Compound	Symmetry	System	experiment	Functional	Result
Pd2BC2	No. 139	-	-	MACE-MPA-0 (machine-learned potential)	formation energy from the elements 0.77 eV atom⁻¹
lutetium	No. 194	uniaxial strain ε = +2% along [0001]	-	PET-OMAD-S (machine-learned potential)	lowest ω_opt(Γ) (< 0 if imaginary) 63.11 cm^-1
scheelite-type barium molybdate	No. 88	at p = 6 GPa	BaMoO4 (scheelite, I41/a) at ambient pressure: optical gap 4.47 eV (powder, ball-milled 30 min at 850 rpm, crystallite size 27 nm, UV-Vis absorption)	HSE06@PBE	calculated minimum direct band gap 5.871 eV
cubic potassium hexafluorosilicate	-	-	-	DFT-PBEsol	polycrystalline shear modulus in the Voigt-Reuss-Hill approximation 10.93 GPa; Young's modulus E in the Hill approximation 28.27 GPa; c11 36.17 GPa; c12 16.05 GPa; c44 11.56 GPa